Calculated properties

According to rev-vdW-DF2, GeBiSb3S7 [P3m1] has an orientationally averaged effective hole mass (harmonic average) of 0.376 m₀.
At the PBE+D3(BJ) level, Ga₅Al₃Se₈ [P3m1] shows an orientationally averaged effective hole mass (harmonic average) of 0.316 m₀.
According to DFT-r2SCAN, vacancy-ordered double perovskite cesium hexachlorostannate [Fm-3m] (+2.4% biaxial strain in the (001) plane, other dimensions held) (remark: doubtful) has an orientationally averaged effective hole mass (harmonic average) of 2.139 m₀.
At the DFT (LDA) level, Cd₄S₂TeSe [P1] shows an orientationally averaged effective hole mass (harmonic average) of 0.170 m₀.
At the DFT-r2SCAN level, Hf₂SnO₆ [Immm] (remark: doubtful) shows an orientationally averaged effective hole mass (harmonic average) of 1.219 m₀.
At the DFT-PBEsol level, Li₂TaVO₆ [R-3] shows an orientationally averaged effective hole mass (harmonic average) of 1.826 m₀.
At the rev-vdW-DF2 level, WMo₃O₁₂ [Pm] shows an orientationally averaged effective hole mass (harmonic average) of 1.751 m₀.
According to DFT-PBE, PbZrO3 [Amm2] (+2% biaxial strain in the (001) plane, other dimensions held) (remark: doubtful) has an orientationally averaged effective hole mass (harmonic average) of 0.674 m₀.
According to PBE+D3(BJ), double perovskite Cs₂AgInF₆ [Fm-3m] (remark: doubtful) has an orientationally averaged effective hole mass (harmonic average) of 2.092 m₀.
At the DFT-PBE level, SnSi₄Ge₅ [I-4m2] (-1.2% biaxial strain in the (001) plane) shows an orientationally averaged effective hole mass (harmonic average) of 0.097 m₀, a strain energy of 2.731 meV/atom and an average in-plane normal stress (+ tensile, − compressive) of -1.591 GPa.
According to PBE+D4, CdHg₂Te₃ [C2] (+1.5% uniaxial strain along [100], other dimensions held) has an orientationally averaged effective hole mass (harmonic average) of 0.540 m₀.
At the DFT-PBE level, tetragonal lead titanate (+1% biaxial strain in the (001) plane) shows an orientationally averaged effective hole mass (harmonic average) of 0.460 m₀.
According to DFT-PBEsol, rhombohedral YOF [R-3m] (+2.4% biaxial strain in the (0001) plane, other dimensions held) has an orientationally averaged effective hole mass (harmonic average) of 2.584 m₀ and an average in-plane normal stress (+ tensile, − compressive) of 7.399 GPa.
At the DFT-PBE level, lanthanum scandate [P3m1] shows an orientationally averaged effective hole mass (harmonic average) of 1.932 m₀.
According to DFT-r2SCAN, NaO₃F [P2₁3] has an orientationally averaged effective hole mass (harmonic average) of 5.948 m₀.
At the PBE+D3(BJ) level, Sn₂SSe₃ [P-3m1] (-2% uniaxial strain along [1-100]) shows an orientationally averaged effective hole mass (harmonic average) of 0.671 m₀, a strain energy of 3.016 meV/atom and a uniaxial stress (+ tensile, − compressive) of -1.948 GPa.
According to DFT (LDA), GeSi₃ [Pmn2₁] has an orientationally averaged effective hole mass (harmonic average) of 0.187 m₀.
At the DFT-PBE level, orthorhombic LaInO3 [Pnma] (+0.75% uniaxial strain along [010]) shows an orientationally averaged effective hole mass (harmonic average) of 1.097 m₀, a strain energy of 0.237 meV/atom and a uniaxial stress (+ tensile, − compressive) of 0.844 GPa.
At the DFT-PBE level, lithium orthotitanate [Cmcm] (remark: doubtful) shows an orientationally averaged effective hole mass (harmonic average) of 2.457 m₀.
At the DFT-PBEsol level, PbCdSSe [P3m1] (+1% uniaxial strain along [11-20]) shows an orientationally averaged effective hole mass (harmonic average) of 0.470 m₀, a strain energy of 0.428 meV/atom and a uniaxial stress (+ tensile, − compressive) of 0.540 GPa.
At the DFT-PBEsol level, hexagonal InGaO₃ [P6₃/mmc] (+3% uniaxial strain along [0001], other dimensions held) (remark: doubtful) shows an orientationally averaged effective hole mass (harmonic average) of 1.686 m₀.
According to DFT-PBEsol, AlBN₂ [P3m1] has an orientationally averaged effective hole mass (harmonic average) of 0.834 m₀.
At the DFT-PBEsol level, PbSb2O6-type strontium metaantimonate (-2% uniaxial strain along [0001]) shows an orientationally averaged effective hole mass (harmonic average) of 3.342 m₀, a strain energy of 1.780 meV/atom and a uniaxial stress (+ tensile, − compressive) of -1.706 GPa.
At the LDA+U level, Na₂FeO₃ [Cmc2₁] (+1% biaxial strain in the (001) plane, other dimensions held) (remark: doubtful) shows an orientationally averaged effective hole mass (harmonic average) of 2.353 m₀.